Q: What does r²SCAN on HSE06 geometries give for the Cr_In defect in bixbyite diindium trioxide (charge 0, spin 3/2, on the In site with 6 O at a mean 2.18 Å, about S6 symmetry, nucleus: In with 6 O at 2.13 to 2.23 Å, 3.31 Å from the atom with the most spin, mean of 6 alike) (remark: the isotropic part lacks core polarization)?
A: The Fermi contact hyperfine parameter a of ¹¹⁵In is 51.5 MHz and the ¹¹⁵In dipolar hyperfine coupling T (A∥ = A_iso + 2T) is 1.08 MHz.